{"formula": "monoclinic HfO2", "sg": "P21/c, #14", "case": "Cu–In defect pair (Cu_i–In_Hf), net charge +2 e", "xc": "r2SCAN", "Bader charge of O (one atom 4.1 Å from the defect's centre) [e]": -1.36, "Bader charge of O (one atom 5.4 Å from the defect's centre) [e]": -1.34, "Bader charge of O (one atom 5.7 Å from the defect's centre) [e]": -1.34}
{"formula": "gaseous PMe2(NHtBu)", "case": "name: (tert-butylamino)dimethylphosphine", "xc": "binary-encounter-Bethe (BEB) theory on G0W0 levels//ωB97X-D3(BJ)", "remark": "not checked against measurements", "electron energy at the peak of the ionization cross section [eV]": 70}
{"formula": "gaseous InOF", "case": "name: fluorooxoindium", "xc": "G0W0@ωB97X-D3(BJ)//ωB97X-D3(BJ)", "binding energy of occupied level 1 (counted from the highest, with levels of like energy grouped) [eV]": 10.2}
{"formula": "amorphous InGaZnO_x (In/Ga/Zn molar ratio 2/1/3)", "case": "In atom (bonded to 5 O; to 6 O without the defect; 2.43 Å from the defect) at an O vacancy (charge 0; the missing O was bonded to 2 In, 1 Ga and 1 Zn; nearest metals In at 2.3 Å, In at 2.4 Å, Zn at 2.5 Å, Ga at 3.0 Å and Zn at 3.2 Å)", "xc": "LAK on r2SCAN geometries", "remark": "such values missed their lab check, which had only other elements; a learned potential made the glass", "quadrupole coupling C_Q of ¹¹⁵In [MHz]": 292}
{"formula": "B diffusion within the Σ5 symmetric tilt grain boundary with (310) boundary plane and [001] tilt axis in fcc Rh", "xc": "r2SCAN", "remark": "this method missed its lab check", "energy of the substitutional B above the most stable state of B there [eV]": 1.37, "energy of the interstitial B above the most stable state of B there [eV]": 0.00}
{"formula": "(001)-oriented polar orthorhombic HfO2 (space group Pca2_1) between short-circuited (110)-oriented molybdenum electrodes", "case": "8 cation planes thick, bcc Mo strained to fit the film, abrupt single-domain model, polarization counted from cubic fluorite, polarized from bottom to top, with one O moved from the film's outermost layer into the electrode at the top interface, one per 79 Å², neutral cell", "xc": "LDA on r2SCAN+rVV10 geometries", "remark": "the same calculation in r2SCAN+rVV10 missed its lab check", "energy to move that O into the electrode [eV]": 2.20}
{"formula": "amorphous SiO2 sandwiched between two Pt(111) electrodes", "case": "model's 2 Si atoms bonded to two O and two Pt in the amorphous SiO2 in a stack", "xc": "PBEsol on r2SCAN geometries", "remark": "atoms' shifts narrowly missed their lab check; one small model of the interface; the stack has a lower, rebuilt form; the shift's zero is unsure by a few tenths of an eV; the frozen core made Si's shifts 12% too large in test molecules", "mean initial-state Si 2p binding-energy shift (relative to the mean line 3 to 5.5 Å from the metal in the amorphous SiO2) [eV]": 0.00, "lowest initial-state Si 2p binding-energy shift (relative to the mean line 3 to 5.5 Å from the metal in the amorphous SiO2) [eV]": -0.02, "highest initial-state Si 2p binding-energy shift (relative to the mean line 3 to 5.5 Å from the metal in the amorphous SiO2) [eV]": 0.02}
{"formula": "amorphous indium zinc oxide with an atomic In:Zn ratio of 1:5", "case": "Zn atom (bonded to 4 O at 1.95 to 2.04 Å), sample 5, generated by quenching, no defect introduced", "xc": "r2SCAN", "remark": "such values missed their lab check; a learned potential made the glass", "quadrupole coupling C_Q of ⁶⁷Zn [MHz]": 32.6, "field-gradient asymmetry η": 0.26}